First-principles data

1. aqueous-phase oxidation of the germanium–silicon bond in GeH2(SiH3)-SiH3 (a model cluster for SiGe) using H2O2 as the oxidant along with HCl, one-step oxidation by 1 molar preassociated etchant with 3 added explicit waters: r²SCAN-D4/SMD//B3LYP-D4 (remark: this method missed its lab check; ωB97M-V's barriers for Ge and SiGe are far above those from measured etch rates) activation free energy at 25 °C (largest rise from the reactants or any earlier minimum) 88.6 kJ/mol, log10 of the pseudo-first-order Eyring rate constant per bond in s⁻¹ at 25 °C and 1 mol/L preassociated etchant -2.7
2. the aqueous cleavage of the Si-N bond of Si(NH2)2F-NHSiH3 (a cluster model of silicon nitride) by F⁻, 4 further explicit waters, etchant at 1 mol/L, an alternative to the lowest path found, associative path: ωB97M-V/SMD//B3LYP-D4 (remark: this method missed its lab check; ωB97M-V's Si-N barriers are far below those from measured etch rates) activation free energy at 25 °C (largest rise from the reactants or any earlier minimum) 76.8 kJ/mol
3. aqueous cleavage of the Ge-F bond of Ge(OH)3-F by H2O2 (keeping its O-O bond), plus 3 explicit H2O, etchant conc. 1 M, proceeding associatively: LC-ωPBE-D3(BJ)/SMD//B3LYP-D4 (remark: this method missed its lab check) activation free energy at 25 °C (largest rise from the reactants or any earlier minimum) 55.1 kJ/mol, per-bond log10 TST rate (rate in s⁻¹) for 1 M etchant at T = 25 °C 3.1
4. aqueous reaction in which a water molecule, assisted by HF, cleaves the Si-Cl bond of Si(OH)3-Cl, extra explicit H2O: 3, etchant: 1 mol/L, pathway: direct, no adduct: DLPNO-CCSD(T)/CBS//B3LYP-D4 plus ωB97M-V/SMD solvation (remark: this method missed its lab check) activation free energy at 25 °C (largest rise from the reactants or any earlier minimum) 58.1 kJ/mol, per-bond log10 TST rate (rate in s⁻¹) for 1 M etchant at T = 25 °C 2.6
5. Si–C bond scission in Si(OSiH3)3-CH3, a molecular model of low-k organosilicate glass, via acidic hydrolysis with H3O⁺ in water, extra explicit H2O: 3, etchant: 1 mol/L, pathway: direct, no adduct: PBE0-D3(BJ)/SMD//B3LYP-D4 (remark: this method missed its lab check; probably too high, as the hydronium must stay beside the bond) activation free energy at 25 °C (largest rise from the reactants or any earlier minimum) 200.9 kJ/mol, per-bond log10 TST rate (rate in s⁻¹) for 1 M etchant at T = 25 °C -22.4
6. rupture of the Si–N linkage of Si(NH2)3-N(SiH3)2, a molecular model of silicon nitride, by HF together with H3PO4 in aqueous medium, 3 more waters included explicitly, 1 mol dm⁻³ etchant with its components already associated, proceeds associatively: LC-ωPBE-D3(BJ)/SMD//B3LYP-D4 (remark: this method missed its lab check; probably overstates the barrier, as another protonated group would leave first; ωB97M-V's Si-N barriers are far below those from measured etch rates) ΔG‡ at 25 °C (maximum rise in G from the reactants or any prior on- or off-path minimum) 131.6 kJ/mol, log10 of the pseudo-first-order Eyring rate constant per bond in s⁻¹ at 25 °C and 1 mol/L preassociated etchant -10.3
7. hydrolysis of the Si–N bond in the SiCN cluster model Si(CH2SiH3)(OH)2-NHSiH3 by H2O in aqueous solution, direct mechanism in pure water, no adduct, 3 extra explicit H2O: ωB97M-V/C-PCM//B3LYP-D4 (remark: this method missed its lab check; ωB97M-V's Si-N barriers are far below those from measured etch rates) activation free energy at 25 °C (largest rise from the reactants or any earlier minimum) 103.6 kJ/mol, log10 of the Eyring rate constant per bond (s⁻¹) in pure water at 25 °C -5.4
8. the aqueous cleavage of the Si-Si bond of Si(SiH3)F2-SiH3 (a cluster model of silicon) by HF2⁻, 3 further explicit waters, etchant at 1 mol/L, an alternative to the lowest path found, associative path: ωB97M-V/SMD//B3LYP-D4 (remark: this method missed its lab check; the vibrations don't confirm a saddle) activation free energy at 25 °C (largest rise from the reactants or any earlier minimum) 56.6 kJ/mol
9. aqueous oxidation of the Si-C bond of Si(OH)3-CH2SiH3 (a cluster model of SiC or SiCO) by H2SO5, 3 extra explicit H2O, preassociated etchant at 1 mol/L, multistep oxidation: LC-ωPBE-D3(BJ)/SMD//B3LYP-D4 (remark: this method missed its lab check) activation free energy at 25 °C (largest rise from the reactants or any earlier minimum) 167.1 kJ/mol, log10 of the pseudo-first-order Eyring rate constant per bond in s⁻¹ at 25 °C and 1 mol/L preassociated etchant -16.5
10. Si-H scission by OH⁻ (aq., Si(GeH3)F2-H cluster for SiGe), extra explicit waters: 3, etchant: 1 M, mechanism: associative, path: alternative to the lowest found: LC-ωPBE-D3(BJ)/SMD//B3LYP-D4 (remark: this method missed its lab check; rough, as a constrained structure stands in for a saddle) activation free energy at 25 °C (largest rise from the reactants or any earlier minimum) 88.9 kJ/mol
11. aqueous cleavage of the Si-Si bond of Si(AsH2)(SiH3)(OH)-SiH3 (a cluster model of silicon with arsenic) by F⁻, extra explicit waters: 3, etchant: 1 M, mechanism: associative, path: alternative to the lowest found: ωB97M-V/SMD//B3LYP-D4 (remark: this method missed its lab check) activation free energy at 25 °C (largest rise from the reactants or any earlier minimum) 68.0 kJ/mol
12. aqueous Ga-N scission with HBr as the etching species (Ga(OH)2(H2O)-NH2 cluster for GaN), via initial addition of the incoming ligand to the metal, 1 M etchant as a preformed complex, 3 added explicit waters: LC-ωPBE-D3(BJ)/SMD//B3LYP-D4 (remark: this method missed its lab check; the metal has fewer neighbors than in many solids, so may react far more easily than its film; the metal may hold too few waters; ωB97M-V's barriers on metals are below measured ones) activation free energy at 25 °C (largest rise from the reactants or any earlier minimum) 43.8 kJ/mol, log10 of the pseudo-first-order Eyring rate constant per bond in s⁻¹ at 25 °C and 1 mol/L preassociated etchant 5.1
13. aqueous cleavage of the Si-B bond of SiH2(OH)-BH3⁻ (a cluster model of boron-doped silicon) by OH⁻, extra explicit H2O: 3, etchant: 1 mol/L, pathway: direct, no adduct: ωB97M-V/SMD//B3LYP-D4 (remark: this method missed its lab check; continuum solvation is poor at so high a charge) activation free energy at 25 °C (largest rise from the reactants or any earlier minimum) 159.1 kJ/mol, per-bond log10 TST rate (rate in s⁻¹) for 1 M etchant at T = 25 °C -15.1, log_10 of the per-bond second-order Eyring rate constant (M⁻¹ s⁻¹) at 25 °C in the dilute limit -15.1
14. AcOOH-mediated oxidation of the silicon model compound SiH2(OH)–SiH2SiH3 at its Si–Si bond in water, microsolvated by 3 additional H2O, c(etchant) = 1 mol/L, oxidation in multiple steps: r²SCAN-D4/SMD//B3LYP-D4 (remark: this method missed its lab check) activation free energy at 25 °C (largest rise from the reactants or any earlier minimum) 60.3 kJ/mol, per-bond log10 TST rate (rate in s⁻¹) for 1 M etchant at T = 25 °C 2.2
15. Ge–Ge bond-breaking reaction of NH4⁺/HF2⁻ with GeH2(GeH3)-GeH3, a cluster model for germanium, in water, 1 M pre-complexed etchant, +3 explicit H2O, direct reaction, no adduct formed: PBE0-D3(BJ)/SMD//B3LYP-D4 (remark: this method missed its lab check; ωB97M-V's barriers for Ge and SiGe are far above those from measured etch rates) activation free energy at 25 °C (largest rise from the reactants or any earlier minimum) 158.3 kJ/mol, log10 of the pseudo-first-order Eyring rate constant per bond in s⁻¹ at 25 °C and 1 mol/L preassociated etchant -14.9
16. aqueous Ga-N scission with H3PO4 as the etching species (GaCl2(H2O)-NH2 cluster for GaN), pathway with the entering group first bound to the metal, at 1 M etchant with 3 more explicit waters: LC-ωPBE-D3(BJ)/SMD//B3LYP-D4 (remark: this method missed its lab check; the metal has fewer neighbors than in many solids, so may react far more easily than its film; the metal may hold too few waters; ωB97M-V's barriers on metals are below measured ones) activation free energy at 25 °C (largest rise from the reactants or any earlier minimum) 64.1 kJ/mol, per-bond log10 TST rate (rate in s⁻¹) for 1 M etchant at T = 25 °C 1.6
17. F⁻-mediated splitting of GeF3-SnH3 (GeSn model cluster) at its Ge–Sn bond under aqueous conditions, extra explicit waters: 3, etchant: 1 M, mechanism: associative, path: alternative to the lowest found: ωB97M-V/C-PCM//B3LYP-D4 (remark: this method missed its lab check; rough, as a constrained structure stands in for a saddle) activation free energy at 25 °C (largest rise from the reactants or any earlier minimum) 116.4 kJ/mol
18. aqueous Y-O scission with H3PO4 as the etching species (Y(OH)2(H2O)-OY(OH)2(H2O) cluster for Y2O3), microsolvated by 3 additional H2O, etchant at 1 M, associative route (new group binds the metal first), not the lowest identified: PBE0-D3(BJ)/SMD//B3LYP-D4 (remark: this method missed its lab check; rough, as a constrained structure stands in for a saddle; the metal has fewer neighbors than in many solids, so may react far more easily than its film; the metal may hold too few waters; ωB97M-V's barriers on metals are below measured ones; forms with a further bridge, which can be much lower, were left out) activation free energy at 25 °C (largest rise from the reactants or any earlier minimum) 48.4 kJ/mol
19. the aqueous cleavage of the Si-O bond of Si(OH)3-OH by HO2⁻ (keeping its O-O bond), 3 further explicit waters, etchant at 1 mol/L, associative path: ωB97M-V/SMD//B3LYP-D4 (remark: this method missed its lab check) activation free energy at 25 °C (largest rise from the reactants or any earlier minimum) 59.3 kJ/mol, per-bond log10 TST rate (rate in s⁻¹) for 1 M etchant at T = 25 °C 2.4, log_10 of the per-bond second-order Eyring rate constant (M⁻¹ s⁻¹) at 25 °C in the dilute limit 4.0
20. F⁻-mediated splitting of Zr(OH)3-OZr(OH)3 (ZrO2 model cluster) at its Zr–O bond under aqueous conditions, pathway with the entering group first bound to the metal, at 1 M etchant with 3 more explicit waters: ωB97M-V/SMD//B3LYP-D4 (remark: this method missed its lab check; the metal has fewer neighbors than in many solids, so may react far more easily than its film; the metal may hold too few waters; ωB97M-V's barriers on metals are below measured ones; forms with a further bridge, which can be much lower, were left out) ΔG‡ at 25 °C (maximum rise in G from the reactants or any prior on- or off-path minimum) 53.9 kJ/mol, per-bond log10 TST rate (rate in s⁻¹) for 1 M etchant at T = 25 °C 3.3
21. the aqueous cleavage of the Si-Cl bond of SiH2(SiH3)-Cl (a cluster model of silicon after a halogen's etch) by water (helped by HF), 3 further explicit waters, etchant at 1 mol/L, associative path: LC-ωPBE-D3(BJ)/SMD//B3LYP-D4 (remark: this method missed its lab check; rough, as its top isn't a saddle) activation free energy at 25 °C (largest rise from the reactants or any earlier minimum) 35.3 kJ/mol, per-bond log10 TST rate (rate in s⁻¹) for 1 M etchant at T = 25 °C 6.6
22. Si–C bond cleavage in the SiC or SiCO cluster model SiF3-CH(SiH3)2 by OH⁻ in aqueous solution, plus 3 explicit H2O, etchant conc. 1 M, proceeding associatively: r²SCAN-D4/SMD//B3LYP-D4 (remark: this method missed its lab check) activation free energy at 25 °C (largest rise from the reactants or any earlier minimum) 112.9 kJ/mol, per-bond log10 TST rate (rate in s⁻¹) for 1 M etchant at T = 25 °C -7.0
23. aqueous cleavage of the Si-C bond of SiF-CH2 at a corner of the cage Si4(CH2)6, whose other corners bear H (a cluster model of SiC) by OH⁻, plus 3 explicit H2O, etchant conc. 1 M, proceeding associatively: ωB97M-V/SMD//B3LYP-D4 (remark: this method missed its lab check) activation free energy at 25 °C (largest rise from the reactants or any earlier minimum) 118.1 kJ/mol, per-bond log10 TST rate (rate in s⁻¹) for 1 M etchant at T = 25 °C -7.9, log_10 of the per-bond second-order Eyring rate constant (M⁻¹ s⁻¹) at 25 °C in the dilute limit -7.9
24. breaking of the germanium-germanium bond in GeH(OH)2-GeH3 (a molecular model of germanium) by liquid water, direct mechanism in pure water, no adduct, 3 extra explicit H2O: ωB97M-V/C-PCM//B3LYP-D4 (remark: this method missed its lab check; ωB97M-V's barriers for Ge and SiGe are far above those from measured etch rates) activation free energy at 25 °C (largest rise from the reactants or any earlier minimum) 149.4 kJ/mol, log10 of the Eyring rate constant per bond (s⁻¹) in pure water at 25 °C -13.4
25. Si–O bond-breaking reaction of SiH(SiH3)2-OH (a cluster representing silicon) with HF in water, plus 3 explicit H2O, etchant conc. 1 M, proceeding associatively: r²SCAN-D4/SMD//B3LYP-D4 (remark: this method missed its lab check) activation free energy at 25 °C (largest rise from the reactants or any earlier minimum) 52.7 kJ/mol, per-bond log10 TST rate (rate in s⁻¹) for 1 M etchant at T = 25 °C 3.6
26. the aqueous cleavage of the Si-H bond of SiH-H on an edge of a ten-atom cage cut from silicon and capped with H, as on a (100) face (a cluster model of silicon) by HF, 3 further explicit waters, etchant at 1 mol/L, associative path: PBE0-D3(BJ)/SMD//B3LYP-D4 (remark: this method missed its lab check) activation free energy at 25 °C (largest rise from the reactants or any earlier minimum) 77.2 kJ/mol, per-bond log10 TST rate (rate in s⁻¹) for 1 M etchant at T = 25 °C -0.7
27. F⁻-assisted reaction Si(OH)3-OSiH3 + H2O (aq, Si-O cleavage, SiO2 cluster model), plus 3 explicit H2O, etchant conc. 1 M, proceeding associatively: r²SCAN-D4/SMD//B3LYP-D4 (remark: this method missed its lab check) activation free energy at 25 °C (largest rise from the reactants or any earlier minimum) 67.2 kJ/mol, per-bond log10 TST rate (rate in s⁻¹) for 1 M etchant at T = 25 °C 1.0
28. Si–N scission of a water-solvated silicon nitride cluster (Si(OH)3-NH2) by HF in combination with the H3O⁺ cation, 3 more waters included explicitly, 1 mol dm⁻³ etchant with its components already associated, proceeds associatively: LC-ωPBE-D3(BJ)/SMD//B3LYP-D4 (remark: this method missed its lab check; ωB97M-V's Si-N barriers are far below those from measured etch rates) activation free energy at 25 °C (largest rise from the reactants or any earlier minimum) 32.4 kJ/mol, log10 of the pseudo-first-order Eyring rate constant per bond in s⁻¹ at 25 °C and 1 mol/L preassociated etchant 7.1
29. the aqueous cleavage of the Si-C bond of Si(OH)3-CH2Cl (a cluster model of a low-k film, as made or after a plasma) by HF2⁻, 3 further explicit waters, etchant at 1 mol/L, associative path: r²SCAN-D4/SMD//B3LYP-D4 (remark: this method missed its lab check) activation free energy at 25 °C (largest rise from the reactants or any earlier minimum) 114.9 kJ/mol, per-bond log10 TST rate (rate in s⁻¹) for 1 M etchant at T = 25 °C -7.3
30. the aqueous cleavage of the Si-F bond of Si(SiH3)3-F (a cluster model of silicon after a halogen's etch) by acid hydrolysis with H3O⁺, 1 further explicit water, etchant at 1 mol/L, direct path with no adduct: ωB97M-V/SMD//B3LYP-D4 (remark: this method missed its lab check; rough, as its top isn't a saddle; with so few waters the separated reactants lie too high, so the etchant seems too reactive) activation free energy at 25 °C (largest rise from the reactants or any earlier minimum) 102.8 kJ/mol, per-bond log10 TST rate (rate in s⁻¹) for 1 M etchant at T = 25 °C -5.2, log_10 of the per-bond second-order Eyring rate constant (M⁻¹ s⁻¹) at 25 °C in the dilute limit -5.2
31. HF-aided breaking of the Si-Si bond by H2O under aqueous conditions in silicon modeled as the cluster Si(OH)3-SiH3, plus 3 explicit H2O, etchant conc. 1 M, proceeding associatively: r²SCAN-D4/SMD//B3LYP-D4 (remark: this method missed its lab check) activation free energy at 25 °C (largest rise from the reactants or any earlier minimum) 97.1 kJ/mol, per-bond log10 TST rate (rate in s⁻¹) for 1 M etchant at T = 25 °C -4.2
32. rupture of the silicon–carbon bond of the low-k organosilicate model compound Si(CH3)3-CH3 by the F⁻ anion in an aqueous medium, extra explicit H2O: 3, etchant: 1 mol/L, pathway: direct, no adduct: LC-ωPBE-D3(BJ)/SMD//B3LYP-D4 (remark: this method missed its lab check; B3LYP-D4 and ωB97M-V disagree, so the saddle may be misplaced) activation free energy at 25 °C (largest rise from the reactants or any earlier minimum) 214.1 kJ/mol, per-bond log10 TST rate (rate in s⁻¹) for 1 M etchant at T = 25 °C -24.7